Formula  Space group  Case  Theory  Remark  Surface formation energy [J/m^2]
O6Os2Ru  Pnnm, #58  (301) slab  r2SCAN  -  1.63
AgCs3I2  P-3m1, #164  (01-13) slab  r2SCAN  -  0.11
Ca4Ge5O24Sr4Ti3  P1, #1  (010) slab  r2SCAN  -  1.22
Zr4MnSi  P4/mcc  (100) surface  r2SCAN  -  2.20
Co2FeLi  P4/mmm, #123  (113) slab  r2SCAN  -  1.30
CdZnB2As4  I-42m  (103) surface  r2SCAN+rVV10  -  0.86
BGeMn3  Pm-3m, #221  (310) slab  r2SCAN  -  1.41
Cr3TeSe2  R-3m  (01-12) surface  r2SCAN+rVV10  -  0.69
BiCdLi  F-43m, #216  (210) slab  r2SCAN+D4  perhaps lowered by a distortion  0.45
CsZr3F13  P63mc  (0001) surface  r2SCAN+rVV10  -  0.21
La2Th3  Immm, #71  (110) slab  r2SCAN+rVV10  -  1.09
AsFeMn  P-62m, #189  (11-21) slab  r2SCAN  -  0.90
CaCoN  P42/mmc, #131  (001) slab  PBEsol  -  1.44
Fe8Hf3Ta  P3m1, #156  (11-20) slab  r2SCAN  -  2.73
Cr3Ge2SiTi3  P-62m, #189  (21-30) slab  r2SCAN  -  2.30
GeMo2Ti6  R-3, #148  (3-2-12) slab  r2SCAN  perhaps lowered by a distortion  2.08
BeMgSi2  P42/nmc, #137  (100) slab  r2SCAN  -  0.75
F3Mo  Pm-3m, #221  (100) slab  r2SCAN+U  -  0.83
ThMn4Al8  I4/mmm  (100) surface  r2SCAN  -  1.51
Cs2Cu2Te4Ti  C222, #21  (021) slab  r2SCAN  -  0.34
BiSeY2  P63/mmc, #194  (10-13) slab  r2SCAN  -  0.84
BeSnAsP  Cc  (110) surface  r2SCAN  may be polar  0.98
Ru2OBr2Cl4  Cm  (20-1) surface  r2SCAN+rVV10  may be polar  0.16
Al4Fe5Gd  Pmmm, #47  (001) slab  r2SCAN  -  0.97
B4Co3Mn  Pm, #6  (012) slab  r2SCAN  -  2.04
SiTi2  I4/mcm, #140  (110) slab  r2SCAN  -  2.67
AlCo5Si2  Immm, #71  (010) slab  PBEsol  -  2.10
Ba2IrO5  Pnma, #62  (001) slab  r2SCAN  -  0.47
HgZn4Se5  C2  (21-1) surface  r2SCAN+rVV10  -  0.49
K2Sb2Te3  R-3m  (0001) surface  r2SCAN+rVV10  perhaps lowered by a distortion  0.04
B3 MgTe  -  (211) slab  r2SCAN  -  0.54
Al4Cr4NbV3  P-3m1, #164  (01-14) slab  r2SCAN  -  2.13